Calculated properties

formula	space group	system	functional	remark	result
transition state in the aqueous oxidation of the Ge-Ge bond of GeH3-GeH3 (a cluster model of germanium) by H2O2 with F⁻	-	3 further explicit waters, etchant at 1 mol/L, its parts already together, one-step oxidation; at this point: 2 Ge-O bonds form, Ge-Ge breaks, O-O breaks and H transfer	ωB97M-V/SMD//B3LYP-D4	-	Wiberg index of the scissile Ge–Ge bond to the leaving group 0.77; IAO partial charge of the central Ge 0.35 e; q_IAO(leaving Ge) 0.35 e; Wiberg bond order (WBO) of the forming germanium–oxygen bond 0.26
α-quartz SiO2(0001) with 9.7 geminal silanol groups/nm², dosed with 2.8 HF/nm²	-	one impact of a neutral 25 eV Ar atom, incident along the normal, on a line that passes 1.49 Å from H 2.4 Å above the top and 1.65 Å from O 1.6 Å above the top, slab at 0 K	r²SCAN molecular dynamics	not checked against measurements; a longer run might end differently; one trajectory, not a mean	number of the slab's bonds left broken between the atoms that remain, after relaxing 0.00; number of bonds formed in the slab between the remaining atoms after relaxation 0.00
amorphous Ga-Zn-O with Ga:Zn = 1:5	-	Zn atom (bonded to 4 O at 1.94 to 2.03 Å), defect-free quenched configuration #4	r2SCAN	such values missed their lab check; a learned potential made the glass	C_Q(⁶⁷Zn) 18.3 MHz; EFG tensor asymmetry 0.28
4H-SiC (P63mc) with S on 6.25% of the C sites (3.0×10²¹ cm⁻³)	-	periodic array of neutral dopants, site beside 4 Si (hexagonal), at the undoped r2SCAN lattice, site symmetry 3m, no spin-orbit coupling	TASK on r²SCAN geometries	not checked against measurements; the structure may be peculiar to so small a cell; another form is close in energy, and other methods may prefer it; the conduction band edge is ill-defined	E(lowest split CBM level, doped) − E_CBM(undoped) -2.783 eV; spectral weight carried by the lowest level arising from the conduction-band-edge splitting 13 %; shift of the second-lowest split CBM level upon doping -0.243 eV; unfolded spectral weight of the second-lowest component of the split conduction band minimum 16 %; change in energy on doping of the third-lowest component of the split conduction band edge -0.105 eV; percentage spectral weight of the third-lowest split CBM level 44 %
the aqueous conversion of [Sr(C2HO4)(H2O)6]⁺ (dodecahedral, singlet, ligand bound by 2 carboxyl O, protonated at carboxyl O) to [Sr(C2HO4)(H2O)5]⁺ (pentagonal bipyramidal, singlet, ligand bound by 2 carboxyl O, protonated at carboxyl O)	-	balanced by liquid water; ligand, in any protonation state: oxalate	PBE0-D3(BJ)/SMD//B3LYP-D4 with no outer waters	not checked against measurements	change in standard Gibbs free energy at 25 °C 7.1 kJ mol⁻¹
CH3OH* dissociation into CH3O* + H* on the Rh(111) surface at an acac coverage of 1.3 nm⁻²	-	1.57 nm² cell, acac: acetylacetonate	harmonic transition-state theory on r²SCAN+rVV10//rev-vdW-DF2	the same calculation in rev-vdW-DF2 missed its lab check on clean surfaces' barriers; any barrier to entering the layer is left out; the slab's lower magnetic state isn't used	log10 of the reactive sticking coefficient at 300 °C, neglecting site blocking by the layer -2.0
anatase titania	I41/amd, no. 141	Y_{Ti} center, spin-polarized, total moment 1 μB at charge state 0 and 0 μB at charge state -1	HSE06	the same atoms are lower as another defect; the host also self-traps holes; such energies were too low in their lab check	vertical optical ionization energy, hole to the valence band, initial charge state 0 2.54 eV
H-passivated Si(111) (one H per top Si) after 5.2 per nm² of H-to-Cl exchange	-	one impact of a neutral 50 eV Ar atom, incident at 90° to the surface plane, undeflected path 1.16 Å from Cl and 1.16 Å from Si, respectively 2.0 Å above and 0.1 Å below the highest host atom, depth positive below that atom, target temperature 0 K	r²SCAN molecular dynamics	one trajectory, not a mean	potential energy gained by the system at time 23.3 fs 9.29 eV; potential energy gained by the system at time 28.7 fs 4.74 eV; potential energy gained by the system at time 77.5 fs 26.03 eV; potential energy gained by the system at time 195.4 fs 30.64 eV; potential energy gained by the system at time 332.3 fs 28.04 eV; potential energy gained by the system at time 443.6 fs 27.42 eV
cyclo[CH(SiI3)CHCHCHCH] adsorbed on Mo/Si-terminated tetragonal MoSi2(110)	-	-	rev-vdW-DF2	some starts fell apart, so it may be short-lived	ΔZPE of adsorption 0 eV; Bader charge on the adsorbate (net) -0.58 e; adsorption-induced work function change at a coverage of one adsorbate per 1.25 nm² 0.02 eV; highest-frequency harmonic mode of the adsorbate 3143 cm⁻¹
Si-N bond cleavage in Si(NH2)2F-N(SiH3)2 (silicon nitride cluster model) by HO2⁻ in water, O-O bond of HO2⁻ retained	-	with 3 extra explicit water molecules and 1 M etchant, via an associative route	PBE0-D3(BJ)/SMD//B3LYP-D4	this method missed its lab check; probably overstates the barrier, as another protonated group would leave first; ωB97M-V's Si-N barriers are far below those from measured etch rates	Gibbs free energy barrier at 25 °C (largest rise from the reactants or any preceding minimum) 73.8 kJ mol⁻¹; log10 of the Eyring rate constant per bond (s⁻¹) at 25 °C and 1 M etchant -0.1
clean (001)-oriented C54 TiSi2 surface	-	N atom (bonded to 2 C and Zr, and to Ti of the surface; one of 3 alike) of intact adsorbed ZrCp(NMe2)3, areal coverage of 0.64 per square nanometer	RPBE ΔSCF on r²SCAN+rVV10 geometries	not checked against measurements; the thin slab distorts; the surface is metastable, as it has a lower form; at best metastable, as a reacted form is lower	core-level N 1s binding-energy shift (relative to N bonded to 2 C and Zr in gaseous ZrCp(NMe2)3, a mean over 3 such atoms, after adding the adsorbate-free surface's work function) -0.31 eV
elementary step N(CH3)2* → CH3NCH2* + H* on the Si termination of NbSi2(10-12) at 5.9 nm⁻² C precoverage	-	1.53 nm² of surface per periodic cell	harmonic transition-state theory on r²SCAN+rVV10//rev-vdW-DF2	the same calculation in rev-vdW-DF2 missed its lab check on clean surfaces' barriers; the surface itself rearranges; the layer rearranges into a lower form than its reference; the layer has a lower arrangement that the search missed; counts from the reactant's rearranged layer; the top may be too high, as its layer is in a higher form than the reactant's; the search may have missed a lower arrangement of the layer; the layer is metastable; a lower path, on which other bonds change too, may exist; the barrier may be too low, as DFT didn't follow the whole path	log10 of the forward rate constant in s⁻¹ at 200 °C -3.1; log10 of the forward rate constant in s⁻¹ at 300 °C -0.5; log10 of the forward rate constant in s⁻¹ at 400 °C 1.4
β-Si3N4(0001) functionalized with 6.0 NH2 and 6.0 NH per square nanometer	-	reaction N-SiHCl2* + NH2 → N-SiCl2* + NH3 (hydrogen abstraction by a radical; following N-H* + SiHCl3 → N-SiHCl2* + HCl; the grafted Si is bonded to one NH of the surface), calculated in a cell of 1.50 square nanometers	r²SCAN+rVV10	-	top of the slab's occupied states referenced to vacuum before the step -4.84 eV; pre-reaction slab LUMO (vs. vacuum) -0.80 eV; change in the supercell dipole moment along the outward surface normal from the pre-reaction surface to the TS 0.20 e Å
oxygen vacancy near the a-SiO2/β-Ga2O3(-201) interface	-	0.4 Å into the amorphous SiO2 from interface 1, total charge +1, reaction: H in the O vacancy → the vacancy + H on a nearby anion	HSE06	one path at one site in one model; an end point may not be fully relaxed; the path dips below its start; the products have a lower arrangement; not checked against measurements	reaction energy 2.47 eV
pristine (1-102) facet of α-phase Al2O3	-	surface O atom (bonded to H and 3 Al; donating an H bond to O; 0.1 Å above the adsorbate-free surface's top heavy atom) beside reacted acetic acid (split into C2H3O2 (on Al) and H (on O)), areal coverage of 0.82 per square nanometer	r²SCAN+rVV10	other products may be lower	O–H bond length 0.97 angstrom; shortest O–Al bond length 1.84 angstrom; longest O–Al bond length 2.13 angstrom; r(H···O) as hydrogen-bond donor 2.07 angstrom
thermal atomic layer deposition of Ir by sequential exposure of Ir(100) to (η⁵-C₅H₅)Ir(η⁴-C₄H₆) and NH3	-	doses: 10 Pa for 2 s then 100 Pa for 10 s, with 5 s purges	a mean-field microkinetic model on r²SCAN+rVV10//rev-vdW-DF2 (worse than guessing on published processes)	this model missed its lab check; the model has no sink for the precursor's carbon, so any that stays limits growth	lower bound of the atomic layer deposition temperature window, scanned over 50–400 °C 375 °C